Relaxed structures from a DFT study of Ni at the coincidence interface of Mo(110) with Ru(0001)

They can include metastable forms and reference structures, such as a clean host or a free molecule. Learned potentials proposed many of the starting structures, and made any amorphous part.

A periodic cell (Mo89NiRu64), relaxed in r2SCAN with the first 31 atoms held:
154
Lattice="-5.4571 -7.7175 0 11.8238 -2.5725 0 -0.0549 -0.0776 21.9907" pbc="T T T"
Ru -0.762 -8.306 18.39
Ru -5.352 -7.652 18.4
Ru 6.519 -7.525 18.443
Ru 1.784 -7.045 18.424
Ru 4.373 -6.079 18.427
Ru -0.421 -5.485 18.424
Ru 6.842 -4.699 18.4
Ru 9.372 -3.754 18.443
Ru 4.514 -3.25 18.439
Ru -0.374 -2.723 18.427
Ru 2.247 -1.646 18.439
Ru 4.053 -8.742 18.524
Ru -2.884 -6.584 18.488
Ru 9.046 -6.485 18.524
Ru 7.026 -2.016 18.488
Ru 2.083 -4.283 18.559
Mo -3.232 -7.916 20.695
Mo 2.267 -7.928 20.73
Mo 4.991 -7.882 20.741
Mo 7.729 -7.918 20.704
Mo -0.415 -7.815 20.73
Mo 1.317 -5.367 20.724
Mo 6.768 -5.431 20.709
Mo -1.415 -5.324 20.73
Mo 4.039 -5.251 20.724
Mo 9.545 -5.314 20.741
Mo 0.518 -2.761 20.724
Mo 5.887 -2.788 20.695
Mo 11.262 -2.821 20.709
Mo 3.181 -2.73 20.727
Mo 8.598 -2.744 20.704
Mo 1.398 -9.125 0.951
Mo 4.12 -9.13 0.961
Mo 6.848 -9.132 0.956
Mo 5.941 -6.557 0.968
Mo 8.665 -6.556 0.962
Mo -2.247 -6.549 0.951
Mo 0.491 -6.543 0.983
Mo 3.213 -6.543 0.968
Mo -0.416 -3.976 0.967
Mo 2.31 -3.971 0.973
Mo 5.039 -3.975 0.955
Mo 7.754 -3.986 0.955
Mo 10.484 -3.981 0.967
Mo 1.396 -1.399 0.954
Mo 4.13 -1.394 0.955
Mo -3.15 -7.843 3.191
Mo -0.419 -7.839 3.183
Mo 2.307 -7.843 3.187
Mo 5.033 -7.844 3.19
Mo 7.76 -7.846 3.186
Mo -1.336 -5.269 3.189
Mo 1.399 -5.266 3.19
Mo 4.13 -5.269 3.193
Mo 6.851 -5.274 3.182
Mo 9.581 -5.272 3.186
Mo 0.488 -2.694 3.188
Mo 3.218 -2.693 3.186
Mo 5.943 -2.697 3.188
Mo 8.669 -2.701 3.189
Mo 11.397 -2.702 3.179
Mo 1.394 -9.133 5.421
Mo 4.128 -9.135 5.412
Mo 6.856 -9.138 5.421
Mo -2.241 -6.563 5.412
Mo 0.489 -6.56 5.415
Mo 3.222 -6.559 5.42
Mo 5.953 -6.571 5.431
Mo 8.673 -6.563 5.418
Mo -0.415 -3.983 5.411
Mo 2.312 -3.984 5.424
Mo 5.04 -3.992 5.418
Mo 7.76 -3.99 5.417
Mo 10.49 -3.994 5.421
Mo 1.393 -1.417 5.41
Mo 4.129 -1.416 5.421
Mo -3.154 -7.879 7.64
Mo 2.316 -7.85 7.638
Mo 5.036 -7.858 7.638
Mo -0.435 -7.831 7.625
Mo -1.328 -5.269 7.64
Mo 1.408 -5.271 7.631
Mo 6.86 -5.295 7.65
Mo 9.583 -5.292 7.63
Mo 8.674 -2.712 7.641
Mo 11.398 -2.716 7.649
Mo 7.803 -7.888 7.67
Mo 4.131 -5.275 7.655
Mo 0.491 -2.708 7.656
Mo 3.227 -2.696 7.65
Mo 5.941 -2.705 7.654
Ni -2.354 -6.54 9.723
Mo 0.458 -6.605 9.806
Mo 1.403 -9.192 9.857
Mo 6.86 -9.172 9.86
Mo 4.128 -9.1 9.872
Mo 5.984 -6.681 9.856
Mo 3.215 -6.508 9.882
Mo 8.727 -6.548 9.895
Mo -0.389 -4.027 9.867
Mo 2.297 -3.998 9.89
Mo 5.014 -4.008 9.89
Mo 7.744 -4.005 9.852
Mo 10.405 -4.039 9.862
Mo 1.419 -1.426 9.877
Mo 4.197 -1.272 9.858
Ru 8.082 -7.785 12.014
Ru 1.151 -5.599 12.021
Ru 8.622 -2.358 12.035
Ru 0.801 -8.282 12.126
Ru -3.868 -7.813 12.094
Ru -1.332 -6.779 12.079
Ru 3.641 -4.58 12.131
Ru 6.168 -3.358 12.11
Ru 1.26 -2.907 12.13
Ru 3.744 -1.909 12.136
Ru 5.661 -8.866 12.152
Ru 3.386 -7.343 12.174
Ru 5.849 -5.985 12.177
Ru 8.392 -4.994 12.164
Ru -1.243 -4.041 12.177
Ru -0.819 -1.273 12.199
Ru -0.747 -8.237 14.193
Ru 6.566 -7.533 14.234
Ru 1.793 -7.065 14.224
Ru -2.933 -6.578 14.237
Ru -0.46 -5.489 14.199
Ru 4.541 -3.262 14.247
Ru 7.038 -2.053 14.239
Ru 2.209 -1.617 14.245
Ru 6.386 -10.256 14.26
Ru 4.067 -8.737 14.286
Ru 9.036 -6.463 14.289
Ru 4.294 -5.992 14.259
Ru 6.834 -4.791 14.256
Ru 2.042 -4.329 14.256
Ru 9.335 -3.71 14.253
Ru -0.271 -2.758 14.26
Ru 5.647 -8.833 16.338
Ru 0.861 -8.354 16.322
Ru -3.828 -7.877 16.301
Ru 8.14 -7.754 16.316
Ru -1.359 -6.777 16.324
Ru 5.914 -6.088 16.34
Ru 1.134 -5.608 16.282
Ru 8.42 -5.01 16.343
Ru 3.62 -4.553 16.334
Ru -1.177 -4.069 16.342
Ru 10.924 -3.839 16.344
Ru 6.115 -3.334 16.298
Ru 1.309 -2.921 16.336
Ru 8.608 -2.296 16.323
Ru 3.81 -1.832 16.298
Ru 3.365 -7.284 16.35

A slab (Mo89NiRu64), relaxed in r2SCAN with the first 31 atoms held:
154
Lattice="-5.4571 -7.7175 0 11.8238 -2.5725 0 0 0 32.57" pbc="T T F"
Ru -0.761 -8.306 12.695
Ru -5.352 -7.652 12.705
Ru 6.519 -7.525 12.748
Ru 1.785 -7.045 12.729
Ru 4.373 -6.079 12.733
Ru -0.421 -5.485 12.729
Ru 6.843 -4.699 12.705
Ru 9.372 -3.754 12.748
Ru 4.515 -3.25 12.744
Ru -0.373 -2.723 12.733
Ru 2.247 -1.647 12.744
Ru 4.053 -8.742 12.829
Ru -2.884 -6.584 12.793
Ru 9.047 -6.485 12.829
Ru 7.027 -2.016 12.793
Ru 2.083 -4.283 12.865
Mo -3.232 -7.916 15
Mo 2.268 -7.928 15.035
Mo 4.991 -7.882 15.046
Mo 7.729 -7.918 15.009
Mo -0.414 -7.815 15.035
Mo 1.317 -5.367 15.029
Mo 6.769 -5.432 15.014
Mo -1.415 -5.324 15.035
Mo 4.04 -5.251 15.029
Mo 9.545 -5.314 15.046
Mo 0.519 -2.761 15.029
Mo 5.887 -2.788 15
Mo 11.263 -2.821 15.014
Mo 3.182 -2.73 15.032
Mo 8.598 -2.745 15.009
Ru 5.663 -8.872 6.511
Ru 0.883 -8.382 6.509
Ru -3.888 -7.896 6.504
Ru 8.157 -7.74 6.501
Ru 3.388 -7.262 6.51
Ru -1.378 -6.783 6.509
Ru 5.892 -6.131 6.517
Ru 1.119 -5.647 6.506
Ru 8.392 -5.01 6.512
Ru 3.622 -4.539 6.5
Ru -1.158 -4.05 6.51
Ru 10.896 -3.881 6.517
Ru 6.125 -3.402 6.503
Ru 1.332 -2.921 6.5
Ru 8.626 -2.281 6.501
Ru 3.841 -1.798 6.5
Ru 4.069 -8.708 8.544
Ru -0.704 -8.227 8.518
Ru 6.582 -7.569 8.536
Ru 1.802 -7.083 8.524
Ru -2.963 -6.595 8.53
Ru 4.302 -5.974 8.529
Ru -0.46 -5.483 8.524
Ru 6.815 -4.826 8.519
Ru 2.04 -4.348 8.531
Ru -2.748 -3.888 8.544
Ru 9.312 -3.711 8.536
Ru 4.531 -3.246 8.519
Ru -0.248 -2.757 8.528
Ru 7.045 -2.096 8.53
Ru 2.246 -1.632 8.518
Ru -0.004 -0.004 8.519
Ru 5.652 -8.852 10.637
Ru 0.877 -8.367 10.634
Ru -3.838 -7.896 10.604
Ru 8.15 -7.75 10.628
Ru 3.374 -7.274 10.642
Ru -1.364 -6.782 10.634
Ru 5.911 -6.1 10.632
Ru 1.142 -5.616 10.607
Ru 8.411 -5.015 10.637
Ru 3.626 -4.55 10.639
Ru -1.166 -4.063 10.642
Ru 6.111 -3.355 10.604
Ru 1.317 -2.92 10.638
Ru 8.619 -2.291 10.628
Ru 3.819 -1.828 10.597
Ru -0.904 -1.281 10.632
Mo 6.792 -9.202 17.245
Mo -2.301 -6.622 17.243
Mo 7.701 -4.057 17.247
Mo 4.982 -4.046 17.248
Mo 1.34 -1.469 17.249
Mo 4.075 -1.465 17.246
Mo 6.798 -1.479 17.244
Mo 4.067 -9.201 17.255
Mo 0.433 -6.616 17.276
Mo 3.156 -6.615 17.259
Mo 5.885 -6.624 17.255
Mo 8.61 -6.627 17.254
Mo 10.431 -4.052 17.257
Mo -0.473 -4.047 17.26
Mo 2.252 -4.043 17.262
Mo -3.209 -7.908 19.474
Mo -0.477 -7.906 19.471
Mo 2.251 -7.911 19.473
Mo 4.977 -7.907 19.475
Mo 7.705 -7.912 19.466
Mo -1.394 -5.334 19.474
Mo 1.341 -5.336 19.478
Mo 4.067 -5.332 19.474
Mo 6.794 -5.34 19.468
Mo 9.526 -5.334 19.479
Mo 0.433 -2.762 19.472
Mo 3.162 -2.76 19.471
Mo 5.887 -2.762 19.473
Mo 8.611 -2.764 19.47
Mo 11.339 -2.768 19.473
Mo 4.065 -9.192 21.7
Mo 6.8 -9.189 21.699
Mo -2.299 -6.624 21.7
Mo 0.432 -6.624 21.7
Mo 3.155 -6.62 21.704
Mo 5.887 -6.622 21.701
Mo 8.609 -6.625 21.698
Mo -0.476 -4.052 21.702
Mo 10.434 -4.05 21.702
Mo 2.243 -4.044 21.714
Mo 4.979 -4.049 21.698
Mo 7.705 -4.047 21.702
Mo 1.339 -1.476 21.7
Mo 4.068 -1.478 21.702
Mo 6.801 -1.482 21.711
Mo -0.482 -7.908 23.944
Mo 2.249 -7.911 23.944
Mo 4.969 -7.908 23.949
Mo 9.511 -5.365 23.912
Mo -1.381 -5.337 23.948
Mo 1.339 -5.331 23.945
Mo 4.069 -5.337 23.944
Mo 3.159 -2.765 23.941
Mo 5.886 -2.761 23.944
Mo 11.358 -2.733 23.913
Mo -3.205 -7.917 23.953
Mo 7.706 -7.908 23.957
Mo 6.792 -5.326 23.953
Mo 8.647 -2.786 23.962
Mo 0.397 -2.74 23.964
Ni 10.432 -4.049 25.872
Mo 6.775 -9.212 26.034
Mo 8.637 -6.603 26.035
Mo 4.046 -9.177 26.062
Mo -2.292 -6.628 26.061
Mo 0.423 -6.616 26.071
Mo 3.165 -6.627 26.069
Mo 5.881 -6.615 26.062
Mo -0.458 -4.065 26.061
Mo 4.971 -4.051 26.076
Mo 2.233 -4.036 26.066
Mo 7.68 -4.028 26.056
Mo 1.367 -1.5 26.056
Mo 4.074 -1.474 26.076
Mo 6.81 -1.493 26.065

A slab (Mo90NiRu64), relaxed in r2SCAN with the first 31 atoms held:
155
Lattice="-5.4571 -7.7175 0 11.8238 -2.5725 0 0 0 32.57" pbc="T T F"
Ru -0.761 -8.306 12.695
Ru -5.352 -7.652 12.705
Ru 6.519 -7.525 12.748
Ru 1.785 -7.045 12.729
Ru 4.373 -6.079 12.733
Ru -0.421 -5.485 12.729
Ru 6.843 -4.699 12.705
Ru 9.372 -3.754 12.748
Ru 4.515 -3.25 12.744
Ru -0.373 -2.723 12.733
Ru 2.247 -1.647 12.744
Ru 4.053 -8.742 12.829
Ru -2.884 -6.584 12.793
Ru 9.047 -6.485 12.829
Ru 7.027 -2.016 12.793
Ru 2.083 -4.283 12.865
Mo -3.232 -7.916 15
Mo 2.268 -7.928 15.035
Mo 4.991 -7.882 15.046
Mo 7.729 -7.918 15.009
Mo -0.414 -7.815 15.035
Mo 1.317 -5.367 15.029
Mo 6.769 -5.432 15.014
Mo -1.415 -5.324 15.035
Mo 4.04 -5.251 15.029
Mo 9.545 -5.314 15.046
Mo 0.519 -2.761 15.029
Mo 5.887 -2.788 15
Mo 11.263 -2.821 15.014
Mo 3.182 -2.73 15.032
Mo 8.598 -2.745 15.009
Ru 5.663 -8.872 6.51
Ru 0.883 -8.382 6.509
Ru -3.888 -7.896 6.504
Ru 8.158 -7.74 6.501
Ru 3.388 -7.262 6.51
Ru -1.378 -6.782 6.509
Ru 5.892 -6.131 6.517
Ru 1.119 -5.647 6.506
Ru 8.392 -5.009 6.512
Ru 3.622 -4.539 6.5
Ru -1.158 -4.05 6.51
Ru 10.896 -3.881 6.517
Ru 6.125 -3.402 6.503
Ru 1.332 -2.921 6.5
Ru 8.626 -2.281 6.501
Ru 3.841 -1.798 6.5
Ru 4.069 -8.707 8.544
Ru -0.704 -8.227 8.518
Ru 6.582 -7.569 8.536
Ru 1.802 -7.082 8.524
Ru -2.963 -6.595 8.53
Ru 4.302 -5.974 8.529
Ru -0.46 -5.483 8.524
Ru 6.815 -4.826 8.519
Ru 2.04 -4.348 8.531
Ru -2.748 -3.888 8.544
Ru 9.312 -3.711 8.536
Ru 4.531 -3.246 8.519
Ru -0.248 -2.756 8.528
Ru 11.819 -2.577 8.519
Ru 7.045 -2.096 8.53
Ru 2.246 -1.632 8.518
Ru 5.651 -8.851 10.637
Ru 0.877 -8.367 10.634
Ru -3.839 -7.895 10.604
Ru 8.15 -7.749 10.628
Ru 3.374 -7.274 10.642
Ru -1.364 -6.781 10.634
Ru 5.91 -6.1 10.632
Ru 1.142 -5.616 10.607
Ru 8.411 -5.015 10.637
Ru 3.626 -4.55 10.639
Ru -1.166 -4.063 10.642
Ru 6.11 -3.354 10.604
Ru 1.317 -2.92 10.639
Ru 8.619 -2.291 10.628
Ru 3.819 -1.828 10.597
Ru -0.905 -1.281 10.632
Mo 6.792 -9.203 17.244
Mo -2.303 -6.62 17.243
Mo 7.699 -4.057 17.246
Mo 4.982 -4.046 17.247
Mo 1.341 -1.47 17.249
Mo 4.075 -1.466 17.246
Mo 6.797 -1.479 17.242
Mo 4.066 -9.2 17.252
Mo 0.433 -6.617 17.276
Mo 3.156 -6.614 17.257
Mo 5.886 -6.627 17.257
Mo 8.611 -6.625 17.254
Mo 10.432 -4.053 17.254
Mo -0.473 -4.048 17.259
Mo 2.253 -4.042 17.263
Mo -3.208 -7.908 19.474
Mo -0.48 -7.905 19.468
Mo 2.252 -7.912 19.474
Mo 4.978 -7.905 19.471
Mo 7.706 -7.91 19.472
Mo -1.394 -5.333 19.475
Mo 1.339 -5.335 19.479
Mo 4.07 -5.332 19.473
Mo 6.794 -5.339 19.469
Mo 9.524 -5.335 19.476
Mo 0.432 -2.761 19.472
Mo 3.162 -2.759 19.474
Mo 5.886 -2.764 19.475
Mo 8.611 -2.767 19.467
Mo 11.34 -2.765 19.468
Mo 1.331 -9.192 21.696
Mo 4.068 -9.195 21.704
Mo 6.801 -9.196 21.699
Mo -2.299 -6.624 21.702
Mo 0.427 -6.62 21.704
Mo 3.154 -6.618 21.702
Mo 5.886 -6.622 21.699
Mo 8.612 -6.619 21.707
Mo 4.981 -4.051 21.704
Mo 10.439 -4.054 21.697
Mo -0.48 -4.049 21.706
Mo 2.248 -4.049 21.704
Mo 7.705 -4.049 21.701
Mo 1.34 -1.476 21.703
Mo 4.067 -1.477 21.707
Mo -3.207 -7.908 23.95
Mo -0.483 -7.907 23.95
Mo 2.244 -7.905 23.936
Mo 4.97 -7.922 23.91
Mo 7.702 -7.909 23.946
Mo -1.401 -5.328 23.947
Mo 4.068 -5.34 23.948
Mo 9.522 -5.332 23.947
Mo 3.169 -2.77 23.945
Mo 5.891 -2.761 23.948
Mo 11.347 -2.765 23.936
Mo 8.621 -2.75 23.908
Mo 1.338 -5.331 23.952
Mo 6.796 -5.335 23.957
Mo 0.43 -2.766 23.952
Mo 4.068 -9.193 26.036
Mo 1.345 -9.195 26.067
Mo 6.789 -9.192 26.068
Mo 5.857 -6.673 26.091
Mo -2.307 -6.604 26.073
Mo 0.414 -6.604 26.068
Mo 3.163 -6.627 26.066
Mo 8.602 -6.615 26.124
Mo 2.267 -4.055 26.075
Mo 4.988 -4.053 26.123
Mo -0.501 -4.045 26.072
Mo 7.736 -4 26.09
Mo 10.428 -4.042 26.067
Mo 1.355 -1.495 26.066
Mo 4.074 -1.493 26.073
Ni 6.792 -5.332 27.818

A slab (Mo90NiRu64), relaxed in r2SCAN with the first 31 atoms held:
155
Lattice="-5.4571 -7.7175 0 11.8238 -2.5725 0 0 0 32.57" pbc="T T F"
Ru -0.761 -8.306 12.695
Ru -5.352 -7.652 12.705
Ru 6.519 -7.525 12.748
Ru 1.785 -7.045 12.729
Ru 4.373 -6.079 12.733
Ru -0.421 -5.485 12.729
Ru 6.843 -4.699 12.705
Ru 9.372 -3.754 12.748
Ru 4.515 -3.25 12.744
Ru -0.373 -2.723 12.733
Ru 2.247 -1.647 12.744
Ru 4.053 -8.742 12.829
Ru -2.884 -6.584 12.793
Ru 9.047 -6.485 12.829
Ru 7.027 -2.016 12.793
Ru 2.083 -4.283 12.865
Mo -3.232 -7.916 15
Mo 2.268 -7.928 15.035
Mo 4.991 -7.882 15.046
Mo 7.729 -7.918 15.009
Mo -0.414 -7.815 15.035
Mo 1.317 -5.367 15.029
Mo 6.769 -5.432 15.014
Mo -1.415 -5.324 15.035
Mo 4.04 -5.251 15.029
Mo 9.545 -5.314 15.046
Mo 0.519 -2.761 15.029
Mo 5.887 -2.788 15
Mo 11.263 -2.821 15.014
Mo 3.182 -2.73 15.032
Mo 8.598 -2.745 15.009
Ni 4.554 -3.222 4.886
Ru 5.658 -8.849 6.508
Ru 0.872 -8.397 6.504
Ru -3.867 -7.904 6.505
Ru 8.158 -7.736 6.505
Ru 3.409 -7.256 6.508
Ru -1.394 -6.792 6.51
Ru 5.891 -6.139 6.511
Ru 1.118 -5.632 6.504
Ru 8.385 -4.998 6.511
Ru 3.537 -4.649 6.469
Ru -1.137 -4.043 6.506
Ru 10.899 -3.877 6.518
Ru 6.29 -3.421 6.467
Ru 1.329 -2.927 6.498
Ru 8.622 -2.302 6.501
Ru 3.765 -1.652 6.465
Ru 6.359 -10.287 8.517
Ru -0.701 -8.218 8.522
Ru 6.584 -7.567 8.536
Ru 1.801 -7.087 8.52
Ru -2.967 -6.589 8.535
Ru 4.304 -5.98 8.535
Ru -0.462 -5.479 8.532
Ru 6.821 -4.837 8.528
Ru 2.032 -4.35 8.536
Ru -2.74 -3.89 8.545
Ru 9.319 -3.714 8.541
Ru 4.531 -3.245 8.476
Ru -0.249 -2.753 8.529
Ru 7.053 -2.091 8.536
Ru 2.236 -1.632 8.53
Ru 4.074 -8.709 8.551
Ru 5.655 -8.851 10.64
Ru 0.876 -8.368 10.639
Ru -3.841 -7.893 10.605
Ru 8.15 -7.749 10.633
Ru 3.371 -7.272 10.642
Ru -1.365 -6.781 10.633
Ru 5.908 -6.099 10.637
Ru 1.145 -5.619 10.608
Ru 8.414 -5.015 10.638
Ru 3.63 -4.546 10.623
Ru -1.166 -4.06 10.646
Ru 6.108 -3.355 10.588
Ru 1.317 -2.922 10.645
Ru 8.62 -2.292 10.628
Ru 3.826 -1.83 10.582
Ru -0.904 -1.28 10.635
Mo 6.792 -9.204 17.245
Mo -2.302 -6.621 17.243
Mo 7.7 -4.057 17.245
Mo 4.982 -4.046 17.247
Mo 1.342 -1.47 17.248
Mo 4.076 -1.466 17.247
Mo 6.798 -1.479 17.243
Mo 4.066 -9.2 17.253
Mo 0.434 -6.617 17.276
Mo 3.156 -6.614 17.258
Mo 5.886 -6.627 17.256
Mo 8.61 -6.626 17.254
Mo 10.431 -4.053 17.256
Mo -0.472 -4.048 17.258
Mo 2.252 -4.043 17.262
Mo -3.209 -7.908 19.475
Mo -0.478 -7.906 19.469
Mo 2.252 -7.911 19.474
Mo 4.978 -7.908 19.474
Mo 7.706 -7.912 19.471
Mo -1.394 -5.333 19.473
Mo 1.339 -5.336 19.479
Mo 4.069 -5.333 19.471
Mo 6.794 -5.34 19.468
Mo 9.525 -5.335 19.474
Mo 0.432 -2.761 19.472
Mo 3.162 -2.759 19.472
Mo 5.888 -2.764 19.474
Mo 8.612 -2.765 19.47
Mo 11.341 -2.766 19.468
Mo 4.069 -9.195 21.703
Mo 6.796 -9.194 21.703
Mo -2.298 -6.624 21.701
Mo 0.43 -6.622 21.702
Mo 3.159 -6.622 21.706
Mo 5.886 -6.622 21.701
Mo 8.614 -6.621 21.703
Mo 10.435 -4.051 21.701
Mo -0.48 -4.049 21.705
Mo 2.249 -4.049 21.703
Mo 4.98 -4.05 21.701
Mo 7.707 -4.049 21.703
Mo 1.338 -1.474 21.701
Mo 4.068 -1.477 21.706
Mo 6.794 -1.477 21.7
Mo -3.208 -7.907 23.946
Mo -0.48 -7.909 23.946
Mo 2.249 -7.908 23.945
Mo 4.977 -7.91 23.946
Mo 7.706 -7.908 23.944
Mo -1.389 -5.336 23.945
Mo 1.34 -5.334 23.946
Mo 4.068 -5.336 23.946
Mo 6.797 -5.335 23.946
Mo 9.524 -5.337 23.946
Mo 0.43 -2.764 23.946
Mo 3.159 -2.763 23.943
Mo 5.888 -2.763 23.946
Mo 8.615 -2.763 23.944
Mo 11.344 -2.762 23.946
Mo 1.34 -9.195 26.067
Mo 4.069 -9.194 26.069
Mo 6.796 -9.194 26.068
Mo -2.299 -6.622 26.067
Mo 0.43 -6.622 26.069
Mo 3.158 -6.622 26.067
Mo 5.888 -6.622 26.068
Mo 8.616 -6.621 26.069
Mo 2.248 -4.051 26.07
Mo 7.707 -4.05 26.068
Mo -0.479 -4.049 26.067
Mo 4.976 -4.049 26.067
Mo 10.434 -4.048 26.068
Mo 1.341 -1.478 26.067
Mo 4.068 -1.476 26.068
